Formula, Space group, System, Functional, Remark, Result
cubic RhAl, No. 221, "Pd dissolved, rich limits set by the pure elements or spontaneous vacancies, ignoring other compounds", RPBE on r²SCAN geometries, the same calculation in r2SCAN missed its lab check; this route is in doubt, "equilibrium activation energy of diffusion by Rh vacancies, from its most stable site (Rh-rich) 5.23 eV; equilibrium activation energy of diffusion by Rh vacancies, from its most stable site (Al-rich) 3.01 eV"
orthorhombic RhSi, No. 62, "Mn dissolved, rich limits set by the pure elements or spontaneous vacancies, ignoring other compounds", r2SCAN meta-GGA, this method missed its lab check; this route is in doubt, "equilibrium activation energy of diffusion by Rh vacancies, from its most stable site (Rh-rich) 6.65 eV; equilibrium activation energy of diffusion by Rh vacancies, from its most stable site (Si-rich) 4.08 eV"